Calculations on RuO2 in P42/mnm with optB88-vdW yield a DOS within ~0.4 eV of EF of 0.657 states/eV per atom.
With HISS, we obtain for a slab model of the (110) surface of Ga2PAs (approximately 10 Å thick, with N on the outermost As sites) (remark: doubtful: the cells may differ in a second way, such as a distortion that only some of them made, so their differences needn't come from the stated change) a calculated direct band gap of 1.069 eV.
Calculations on the neutral cadmium vacancy (V_{Cd}) (site 2 of 5) in Cd5ZnS4Se2 in Cm (relative to the pure elements, supercell of 24 atoms) with vdW-DF2 (remark: doubtful: it includes the strain energy of another functional's geometry) yield a formation energy of 2.7 eV.
With r2SCAN+SOC, we obtain for Pt substituting for Rh in Ca2Rh in Fm-3m (1 in 16) a substitutional energy of -1.6 eV.
With r2SCAN+D3(BJ)-ATM, we obtain for As substituting for Te (site 2 of 3) in Cd4HgSe2Te3 in Cm (1 in 9) (remark: doubtful: the moment doesn't fit the electron count, so bands are partly filled on this k-mesh) a total spin moment ms of the cell of 0.556 μB and a maximum spin magnetic moment on a single atom of 0.089 μB.
Calculations on an isolated sheet of RhTeCl in C2/m (3L) with HSE06+D3(BJ) yield an electron affinity (EA) of 4.2 eV.
With DFT-r2SCAN, we obtain for the neutral tantalum vacancy (V_{Ta}) (4-fold site) in Ta4SiC2 in Cmcm (calculated in a cell of 42 atoms) a DOS within ~0.4 eV of EF of 0.335 states/eV per atom.
Calculations on the neutral manganese vacancy (V_{Mn}) in HMnOCl in Cmc21 (calculated in a cell of 32 atoms) with DFT (LDA) yield a total spin moment ms of the cell of 5.034 μB and a maximum spin magnetic moment on a single atom of 4.773 μB.
Calculations on arsenic on the nitrogen site (As_{N}) (site 6 of 7) in Sc3In2Ga2N7 in R3m (x_As = 3.57%) with DFT-HSE06 yield a calculated widest gap in the density of states around EF of 1.913 eV and a calculated HOMO-LUMO gap of 1.913 eV.
Calculations on the Rh4Pt5Zn (101) surface in P4/mmm (8.1 Å slab) with DFT-HSE06 yield a calculated bandgap of 0.0 eV.
With DFT (LDA), we obtain for the Pb2SnS3 (001) surface in Immm (12.4 Å slab) an electron affinity (EA) of 3.5 eV.
Calculations on YInSe3 in P3m1 with DFT (LDA) yield an electron effective mass m* of 0.15 m_e.
With DFT-PBEsol, we obtain for neutral antisite yttrium on the zinc sublattice (Y_{Zn}) in YScZnIn in F-43m (relative to the pure elements, supercell of 32 atoms) a formation energy of 1.2 eV.
With MACE-MPA-0 (machine-learned potential), we obtain for TaNb3Cr4B8 in Cm a G_VRH of 168.7 GPa, a polycrystalline Young's modulus (Hill) of 421.7 GPa, a frequency of the highest optical mode at Γ in the computed cell of 738.5 cm⁻¹, a formation energy referenced to the Amm2 phases of NbCrB2 and TaCrB2 of -1.079 meV/atom, a ν (Hill average) of 0.250 and a polycrystalline longitudinal elastic wave velocity vl of 8.056 km/s.
With SevenNet-0 (machine-learned potential), we obtain for Y3Cu4SiGe3 in Imm2 a formation energy from the elements of -0.7 eV atom⁻¹.
With DFT-r2SCAN, we obtain for mercury on the cadmium site (Hg_{Cd}) in Mg2CdSe2Te in Cm (1 in every 6 substituted) a lattice parameter along the a axis of 7.525 angstrom, a b-axis length of 13.13 angstrom, a unit-cell edge length c of 7.092 angstrom, a mean distance between the dopant and its 4 nearest neighbours of 2.773 angstrom and a lattice volume change on a per-atom basis of 0.114 %.
Calculations on a neutral Cu vacancy (12-fold site) in YCu3Ga2 in P63/mmc (36-atom cell, from the pure elements) with DFT-PBEsol yield a formation energy of 1.4 eV.
Calculations on the neutral niobium vacancy (V_{Nb}) (site 6 of 6) in Ta2Nb6AsP7 in Pm (calculated in a cell of 32 atoms) with DFT-r2SCAN yield a mean radial displacement of the defect's first coordination shell (positive outward) of -0.011 angstrom and a maximum change in position of a host atom of 0.079 angstrom.
Calculations on the TaPtZn2 (110) surface in P4mm (4.0 Å slab) with r2SCAN+rVV10+SOC yield a surface energy γ of 2.1 J m⁻².
Calculations on N substituting for O (4-fold site) in KLaTi2O6 in C2/m (1 in 18) with TM yield a total spin moment ms of the cell of 1.001 μB and a maximum spin magnetic moment on a single atom of 0.521 μB.
With PET-OMat-S (machine-learned potential), we obtain for Ta2TeSe2 in Pm (remark: doubtful: the cells may differ in a second way, such as a distortion that only some of them made, so their differences needn't come from the stated change) a formation energy referenced to the P21/m phases of Ta2Se3 and Ta2Te3 of 15.03 meV/atom.
With DFT-r2SCAN, we obtain for neutral antisite copper on the arsenic sublattice (Cu_{As}) in CsCuAs in C2/m (calculated in a cell of 36 atoms) a mean radial displacement of the defect's first coordination shell (positive outward) of 0.025 angstrom and a maximum change in position of a host atom of 0.093 angstrom.
Calculations on neutral antisite molybdenum on the iridium sublattice (Mo_{Ir}) in Mo2Ir3Rh3 in P-6m2 (calculated in a cell of 24 atoms) with BEEF-vdW yield a DOS within ~0.4 eV of EF of 0.712 states/eV per atom.
Calculations on bismuth on the zirconium site (Bi_{Zr}) in ZrWN2 in P-6m2 (1 in every 8 substituted) with DFT-PBEsol yield a DOS within ~0.4 eV of EF of 0.412 states/eV per atom.